Computed values

At the r2SCAN with HSE06 band edges level, a La vacancy in La3AgSiSe7 (space group P63, No. 173) (remark: further charges may be stable) shows a (+/2-) transition level above the valence band of 0.65 eV, a (+/2-) transition level below the conduction band of 1.71 eV, a (2-/3-) triple acceptor level above the valence band of 0.93 eV and a (2-/3-) triple acceptor level below the conduction band of 1.43 eV. According to r2SCAN with HSE06 band edges, a Li vacancy in LiSeF5 (space group Cc, No. 9) (remark: further charges may be stable) has a number of unpaired spins in charge state 0 of 1 and a number of unpaired spins in charge state -1 of 0.00.